Calculated properties

## the reaction Ti(NH3)CpCl2* → Ti(HCl)(NH2)CpCl* on N/Ti-terminated TiN(100)
rev-vdW-DF2 results
remark: this method missed its lab check; only an estimate, as no saddle converged
ETS − EIS, with the adsorbed reactant as initial state: 2.72 eV

## the reaction MoO(NH3)Cl3* → MoO(NH2)Cl3* + H* on Mo/N-terminated β-Mo2N(001)
r2SCAN+rVV10//rev-vdW-DF2 results
remark: the same calculation in rev-vdW-DF2 missed its lab check
ETS − EIS, with the adsorbed reactant as initial state: 1.49 eV

## the reaction HCN* → CH* + N* on Si-terminated Mo3Si(110)
optB88-vdW//rev-vdW-DF2 results
remark: the same calculation in rev-vdW-DF2 missed its lab check
ETS − EIS, with the adsorbed reactant as initial state: 0.86 eV
transition-state energy referenced to the vapour-phase reactant: -0.58 eV

## reaction Ru(acac)2(CO)2* → Ru(acac)2(CO)* + CO* on Ru(0001) precovered with 7.5 H per nm², 1.59 nm² cell, acac: acetylacetonate
rev-vdW-DF2 results
remark: this method missed its lab check on clean surfaces' barriers
ETS − EIS, with the adsorbed reactant as initial state: 0.19 eV
difference in gas-referenced transition-state energy between the covered and clean surfaces (covered − clean): 0.39 eV

## the reaction CH2CC* → CHCC* + H* on Al/Ni-terminated NiAl(110)
r2SCAN+rVV10//rev-vdW-DF2 results
remark: the same calculation in rev-vdW-DF2 missed its lab check
ETS − EIS, with the adsorbed reactant as initial state: 1.26 eV

## reaction Co(CH3CH(CH2)CH3)Cl* → Co(CH3C(CH2)CH3)Cl* + H* on Al/Co-terminated CoAl(110)
r2SCAN+rVV10//rev-vdW-DF2 results
remark: the same calculation in rev-vdW-DF2 missed its lab check; the energy of spin polarization is rev-vdW-DF2's; the program warned about an electronic state; the barrier may be too low, as DFT didn't follow the whole path; the saddle is mainly another motion than the bond's breaking; the slab's lower magnetic state isn't used
ETS − EIS, with the adsorbed reactant as initial state: 0.26 eV

## the reaction NH* → H* + N* on Al/Rh-terminated RhAl(110)
rev-vdW-DF2 results
remark: this method missed its lab check
ETS − EIS, with the adsorbed reactant as initial state: 1.72 eV

## splitting of Pt(CH2CHCH2)(CH2CCH2)* into co-products Pt(CH2CHCH2)* and CH2CCH2* on the (111) face of platinum
RPBE//rev-vdW-DF2 results
remark: the saddle has no imaginary mode on a rigid slab
ETS − EIS, with the adsorbed reactant as initial state: 0.40 eV

## Rh(CH2CHCH2)* → Rh(CH2CHCH)* + H* on Rh(111)
r2SCAN+rVV10//rev-vdW-DF2 results
remark: the same calculation in rev-vdW-DF2 missed its lab check; the slab's lower magnetic state isn't used
ETS − EIS, with the adsorbed reactant as initial state: 0.49 eV

## the reaction cyclo[CH2CH2CH2CH2CH2CH2CH2CH2]* → cyclo[CH2CH2CH2CH2CH2CH2CH2CH]* + H* on Al-terminated θ-CuAl2(001)
RPBE//rev-vdW-DF2 results
remark: the reactant is unbound in this method, so this means little
ETS − EIS, with the adsorbed reactant as initial state: 1.68 eV

## splitting of CH2CO* into co-products CH2* and CO* on the (0001) face of cobalt
r2SCAN+rVV10//rev-vdW-DF2 results
remark: the same calculation in rev-vdW-DF2 missed its lab check; the top lies below the separated reactants or products
ETS − EIS, with the adsorbed reactant as initial state: -0.05 eV
transition-state energy referenced to the vapour-phase reactant: -1.51 eV

## dissociation of SiH3Br* into SiH2Br* and H* on Si-terminated hexagonal MoSi2(10-11)
RPBE//rev-vdW-DF2 results
remark: the saddle is mainly another motion than the bond's breaking; further bonds break past the saddle; the reactant is unbound in this method, so this means little
ETS − EIS, with the adsorbed reactant as initial state: 0.34 eV

## dissociation of adsorbed CH2OH into HCHO* and H* on Si-terminated t-WSi2(112) (tetragonal)
RPBE//rev-vdW-DF2 results
ETS − EIS, with the adsorbed reactant as initial state: 1.02 eV

## surface reaction HF(ads) → F(ads) + H(ads) on Si-terminated Mo5Si3(110)
rev-vdW-DF2 results
remark: this method missed its lab check
ETS − EIS, with the adsorbed reactant as initial state: 0.32 eV
transition-state energy referenced to the vapour-phase reactant: 0.12 eV

## splitting of MoO2(CH3)F* into co-products MoO2F* and CH3* on the (110) face of molybdenum
RPBE//rev-vdW-DF2 results
ETS − EIS, with the adsorbed reactant as initial state: 0.22 eV

## SiH2CH2CHCH2(ads) → CH2CHCH2(ads) + SiH2(ads) on PtSi(011) with Si termination, axes b < a < c
optB88-vdW//rev-vdW-DF2 results
remark: the same calculation in rev-vdW-DF2 missed its lab check
ETS − EIS, with the adsorbed reactant as initial state: 0.77 eV

## IrF6* → IrF5* + F* on Ir(111)
optB88-vdW//rev-vdW-DF2 results
remark: the same calculation in rev-vdW-DF2 missed its lab check
ETS − EIS, with the adsorbed reactant as initial state: 0.18 eV
transition-state energy referenced to the vapour-phase reactant: -2.34 eV

## reaction Ta(N(CH3)2)2(NH3)* → Ta(HN(CH3)2)(N(CH3)2)(NH2)* on N-terminated ε-TaN(10-11)
r2SCAN+rVV10//rev-vdW-DF2 results
remark: the same calculation in rev-vdW-DF2 missed its lab check
ETS − EIS, with the adsorbed reactant as initial state: 1.31 eV

## reaction CO* → C* + O* on Si-terminated C49-TiSi2(021) (axes a < c < b)
r2SCAN+rVV10//rev-vdW-DF2 results
remark: the same calculation in rev-vdW-DF2 missed its lab check
ETS − EIS, with the adsorbed reactant as initial state: 0.86 eV
transition-state energy referenced to the vapour-phase reactant: -0.28 eV

## splitting of chemisorbed SiClCH3 into adsorbed SiCH3 and a chlorine adatom on Si-terminated TaSi2(10-12)
optB88-vdW//rev-vdW-DF2 results
remark: the same calculation in rev-vdW-DF2 missed its lab check
ETS − EIS, with the adsorbed reactant as initial state: 0.37 eV

## reaction Ru(CH3C(O)CC(CH3)O)(acac)* → Ru(acac)* + CH3C(O)CC(CH3)O* on Ru/Si-terminated CsCl-type RuSi(110), acac: acetylacetonate
r2SCAN+rVV10//rev-vdW-DF2 results
remark: the same calculation in rev-vdW-DF2 missed its lab check; the saddle has no imaginary mode on a rigid slab
ETS − EIS, with the adsorbed reactant as initial state: 1.11 eV

## splitting of chemisorbed CH3C(CH)CH2 into adsorbed CH3C(C)CH2 and a hydrogen adatom on Al-terminated Al3Ta(110)
r2SCAN+rVV10//rev-vdW-DF2 results
remark: the same calculation in rev-vdW-DF2 missed its lab check
ETS − EIS, with the adsorbed reactant as initial state: 0.77 eV

## SiH2* dissociation to SiH* + H* over Si-terminated TiSi(210) (lattice constants b < c < a)
optB88-vdW//rev-vdW-DF2 results
remark: the same calculation in rev-vdW-DF2 missed its lab check
ETS − EIS, with the adsorbed reactant as initial state: 0.64 eV

## Al(CH3)Br2* → AlBr2* + CH3* on Al-terminated Al3Ti(110)
RPBE//rev-vdW-DF2 results
ETS − EIS, with the adsorbed reactant as initial state: 0.38 eV
transition-state energy referenced to the vapour-phase reactant: -0.61 eV

## CH3OH* → CH3* + OH* on Si-terminated RhSi(011) (MnP type, lattice parameters b < a < c)
optB88-vdW//rev-vdW-DF2 results
remark: the same calculation in rev-vdW-DF2 missed its lab check; a structure isn't fully relaxed
ETS − EIS, with the adsorbed reactant as initial state: 1.01 eV
transition-state energy referenced to the vapour-phase reactant: 0.10 eV

## COOH* → CO2* + H* on Ni(111)
r2SCAN+rVV10//rev-vdW-DF2 results
remark: the same calculation in rev-vdW-DF2 missed its lab check
ETS − EIS, with the adsorbed reactant as initial state: 1.05 eV

## the reaction H2* → 2 H* on Si-terminated CoSi2(111)
r2SCAN+rVV10//rev-vdW-DF2 results
remark: the same calculation in rev-vdW-DF2 missed its lab check; the saddle is mainly another motion than the bond's breaking
ETS − EIS, with the adsorbed reactant as initial state: 0.40 eV
transition-state energy referenced to the vapour-phase reactant: 0.36 eV

## CH3N(CH2)CHCHN(CH2)CH3* → CH3N(CH2)CHCN(CH2)CH3* + H* step on the Ni-terminated δ-Ni2Si(100) slab (axes b < a < c)
RPBE//rev-vdW-DF2 results
ETS − EIS, with the adsorbed reactant as initial state: 1.42 eV

## reaction NiCp2* → Ni(cyclo[CCHCHCHCH])(Cp)* + H* on Ni/Si-terminated NiSi(111) precovered with 1.9 (Cp) per nm², 1.54 nm² surface supercell
RPBE//rev-vdW-DF2 results
ETS − EIS, with the adsorbed reactant as initial state: 1.21 eV
difference in gas-referenced transition-state energy between the covered and clean surfaces (covered − clean): 0.63 eV